According to rev-vdW-DF2, 5-layer WS2 with AbA BaB AcA CbC BcB stacking (stacking sequence read from the bottom up, capital letters denote anions) (remark: not checked against measurements) has a lattice constant (fixed at the monolayer value) of 3.170 angstrom, a binding energy per interface between layers of 22.71 meV/Å², a potential step ΔV (upper minus lower vacuum) of -122.4 mV and a perpendicular 2D polarization P_⊥ (positive from bottom to top) of -1.084 pC/m.
At the optB86b-vdW level, AbA/BcB/CaC/AcA-stacked 4-layer MoS2 (stacking sequence read from the bottom up, capital letters denote anions) (remark: not checked against measurements) shows a lattice constant (fixed at the monolayer value) of 3.161 angstrom, a binding energy per interface between layers of 25.26 meV/Å², a potential step ΔV (upper minus lower vacuum) of -118.9 mV and a perpendicular 2D polarization P_⊥ (positive from bottom to top) of -1.053 pC/m.